Computed values

With HSE, we obtain for a Sb-for-Te substitution (SbTe) in CdMg3Te4 (#215) (alloy with an ordered atomic arrangement) a r_min(Sb–Te), charge state q = +3 of 2.84 Å, a Sb off-site displacement, q = +3 of 1.59 Å, a r_min(Sb–Te), charge state q = +2 of 2.83 Å, a Sb off-site displacement, q = +2 of 1.11 Å, a r_min(Sb–Mg), charge state q = +1 of 2.76 Å and a Sb off-site displacement, q = +1 of 0.73 Å.